Simulation summary

Within GGA-PBEsol, polar orthorhombic (Pca21) ZrO2 with Ca on 3.12% of the cation sites and compensating vacancies on 1.56% of the O sites ((111) film at 0% biaxial strain, one quasi-random Zr31CaO63 cell, uniform polarization reversal with the polar and spacer layers swapping roles) (remark: the same calculation in r2SCAN+rVV10 missed its lab check; real films switch at far lower fields) is found to have an intrinsic coercive field from the path's steepest slope (forward) of 8.2 MV/cm and an intrinsic coercive field from the path's steepest slope (backward) of 7.2 MV/cm.
Interstitial Cu in monoclinic HfO2 in P21/c (charge +2, spin 1/2, about Ci symmetry, nucleus: Hf with 7 O at 2.04 to 2.23 Å and 1 Cu at 2.55 Å, 2.55 Å from the atom with the most spin, mean of 2 alike) was studied in HSE (remark: hardly checked against measurements for such a metal; the isotropic part lacks core polarization), where its isotropic ¹⁷⁷Hf hyperfine coupling a equals -5.49 MHz and its axial ¹⁷⁷Hf hyperfine coupling b (A∥ = a + 2b) equals -0.32 MHz.
Within HSE06 ΔSCF on r2SCAN+rVV10 geometries, a surface Si atom (bonded to 3 Si, and to Al of the adsorbate; 0.1 Å above the adsorbate-free surface's top heavy atom) beside the adsorbed product of the step Si-H* + AlEt3 → Si-AlEt2* + C2H6 on Si(100)-(2×1) with the dangling bond of every dimer atom saturated by one H (at a coverage of 0.85/nm²) (remark: its lab check passed, but had no case like this; the product may have lower forms) is found to have a core-level Si 2p3/2 binding energy (from the vacuum level of the adsorbate-free surface, calibrated to one measured line) of 103.73 eV and a core-level Si 2p3/2 binding-energy shift (relative to the substrate's own line) of -0.18 eV.
an isolated pair of neutral Li and Xe atoms (lowest electronic state found, relative to the separate atoms) was studied in scalar-relativistic Hartree-Fock (remark: not checked against measurements), where its interaction energy (0.35 Å apart) equals 954.6 eV, its interaction energy (0.4 Å apart) equals 693.9 eV, its interaction energy (0.45 Å apart) equals 521.8 eV, its interaction energy (0.5 Å apart) equals 401.1 eV, its interaction energy (0.6 Å apart) equals 244.3 eV and its interaction energy (0.7 Å apart) equals 153.1 eV.
Within CCSD(T)//ωB97X-D3(BJ), the bimolecular gas-phase abstraction step CH3 + IrH(CO)4 → CH4 + Ir(CO)4 (remark: the same calculation in ωB97M-V missed its lab check on transition metals' reaction enthalpies; strong spin-orbit coupling is left out) is found to have a reaction enthalpy at 298 K of -124.5 kJ/mol.
SiHF3(ads) → SiF3(ads) + H(ads) on Si-terminated tetragonal WSi2(112) was studied in harmonic transition-state theory on r2SCAN+rVV10//rev-vdW-DF2 (remark: the same calculation in rev-vdW-DF2 missed its lab check on barriers), where its log10 of the forward rate constant in s⁻¹ (200 °C) equals 5.8, its log10 of the forward rate constant in s⁻¹ (300 °C) equals 6.8, its log10 of the forward rate constant in s⁻¹ (400 °C) equals 7.5, its log10 of the backward rate constant in s⁻¹ (300 °C, per site at unit coverages) equals -3.4 and its log10 of the reaction probability per collision from the gas (300 °C) equals -6.3.
the gas-phase dissociative electron attachment e⁻ + n-C3F7OCH3 → CH3OCFCF2CF3 + F⁻ (parent molecule: heptafluoropropyl methyl ether) was studied in B2GP-PLYP-D3(BJ)//ωB97X-D3(BJ) (remark: not checked against measurements), where its thermochemical threshold energy at 0 K equals 1.68 eV.
An ordered monolayer of the thiol C12H26S (R-SH → RS* + ½ H2, R = dodecyl) on bare Cu(111) (5.21 molecules per nm², 2 per cell) was studied in rev-vdW-DF2 (remark: this kind of calculation missed its lab check; without the metal adatoms that real thiolates bind), where its monolayer thickness (from the uncoated surface's top atom to the molecules', not counting H) equals 14.9 Å.
Within B3LYP-D4/C-PCM, the wet-etch step in which aqueous F⁻ breaks the Si-Sn bond of the SiGeSn cluster model Si(OH)3-SnH3 (with 3 extra explicit water molecules and 1 M etchant, via an associative route) (remark: this method missed its lab check) is found to have a Gibbs energy rise at 25 °C (between the two points that set ωB97M-V's barrier) of 36.3 kJ/mol.
A Cl atom (bonded to Zr, and to Ir of the surface; one of 3 alike) of intact adsorbed ZrCl4 on pristine Ir(111) (at a coverage of 0.98/nm²) was studied in r2SCAN+rVV10, where its bond length Cl-Zr equals 2.54 Å, its bond length Cl-Ir (to the surface) equals 2.45 Å and its height above the adsorbate-free surface's top heavy atom equals 2.5 Å.
the reaction [NiCl2]2(g) + 4 Si2Cl6(g) → Ni2Si(s) + 7 SiCl4(g) was studied in ωB97M(2) with measured sublimation enthalpies and rev-vdW-DF2's formation energy of the solid (remark: the same calculation in ωB97M-V missed its lab check), where its reaction enthalpy at 298 K equals -6.22 eV.
An O atom (bonded to 1 In and 2 Ga; 3.48 Å from the defect) at interstitial H (charge -1; as a hydroxyl; nearest metals Ga at 2.5 Å, Ga at 2.7 Å, In at 2.8 Å, Ga at 3.2 Å and Zn at 3.2 Å) in InGaZnO4 (amorphous) was studied in r²SCAN (remark: not checked against measurements; a learned potential made the glass; it may ionize in a larger cell; metals trap two of the electrons, and in HSE06 such forms are almost never as stable as charge +1; includes a lasting rearrangement of the glass; without the cell's charged background, about 0.2 eV higher per unit of positive charge; with the core hole its sign may differ), where its initial-state O 1s binding-energy shift (relative to its element's mean in the defect-free film) equals 0.46 eV and its initial-state O 1s binding-energy shift (relative to the same atom without the defect) equals -0.10 eV.